1. Pd₆Sn₂Si, (10-10) film, thickness ≈ 12 Å, indices referred to the ordered cell, Pt substituted for the outermost Pd: hybrid DFT (HSE06) (remark: doubtful) work function 4.74 eV
2. FeIr₂ (space group P3̄m1, #164), (112̄0) slab, t_film = 6.7 Å: vdW-DF-cx work function 4.40 eV
3. YIrSi₃ (space group I4mm, #107), (100) slab, t_film = 8.3 Å: MS-PBEl work function 4.16 eV
4. ScZrCu₄Ga₂ (space group P6̄m2, #187), (112̄0) slab, t_film = 10.4 Å: DFT (r2SCAN) work function 4.45 eV
5. RuNiSi, (001) film, thickness: approx. 10 Å, indexing: ordered cell: hybrid DFT (HSE06) work function 4.76 eV
6. HfTiNbN₃ (space group P3m1, #156), (112̄0) slab, t_film = 9.3 Å: BEEF-vdW work function 3.50 eV
7. Ta₃Ni₂ (space group I4/mmm, #139), (110) slab, t_film = 4.5 Å: r²SCAN+rVV10 work function 4.67 eV
8. Mg₃YCu₃ (space group P6₃/m, #176), (0001) slab, t_film = 8.7 Å: DFT (r2SCAN) work function 3.68 eV
9. CoPt₃ (space group R3̄m, #166), (112̄0) slab, t_film = 13.6 Å: DFT (PBEsol) work function 5.07 eV
10. NiAu2 (space group C2/m), (001) surface, 20.1 Å film: HISS (remark: doubtful) work function 4.69 eV
11. ScTe₃ (space group Cmcm, #63), sheet, N = 2 layers: DFT (r2SCAN) work function 4.71 eV
12. LaZn2As2, (10-11) film, about 10 Å thick (on the ordered crystal's own axes), with Mg for the outermost Zn: DFT (PBEsol) work function 2.88 eV
13. MoIr₃ (space group P6₃/mmc, #194), (101̄0) slab, t_film = 9.5 Å: hybrid DFT (HSE06) work function 4.97 eV
14. Mo₂VSe₆ (space group Cm, #8), sheet, N = 2 layers: DFT-LDA work function 5.49 eV
15. YScAg₄ (space group P4/mmm, #123), (101) slab, t_film = 10.0 Å: r²SCAN+rVV10 work function 4.27 eV
16. CoCu₃Al₄ (space group P4/mmm, #123), (110) slab, t_film = 6.2 Å: DFT (PBEsol) work function 4.70 eV
17. CaRhZn (space group Pnma), (010) surface, 6.6 Å film: DFT-LDA work function 2.70 eV
18. IrCoCuAl (space group F4̄3m, #216), (110) slab, t_film = 6.2 Å: DFT (PBEsol) work function 5.01 eV
19. Ir₂Pd₃ (space group R3̄m, #166), (101̄1) slab, t_film = 4.7 Å: DFT (r2SCAN) work function 5.17 eV
20. LaNiGe₃ (space group I4mm, #107), (100) slab, t_film = 8.7 Å: DFT (r2SCAN) work function 3.78 eV
21. WMo₄S₄Se₆, substitutional As on the S site (site 4 of 4) in a sheet, with 12.5% arsenic: HISS (remark: doubtful: the k-mesh, or the interpolation on it, may be too coarse) work function 6.16 eV
22. Y2Pt2In (space group P4/mbm), (100) surface, 7.7 Å film: SCAN+rVV10 work function 3.45 eV
23. VP₄ (space group C2/m, #12), (001) slab, t_film = 9.8 Å: DFT (PBEsol) work function 5.15 eV
24. La₂Au₂Al (space group P4/mbm, #127), (101) slab, t_film = 10.8 Å: DFT (PBEsol) work function 2.91 eV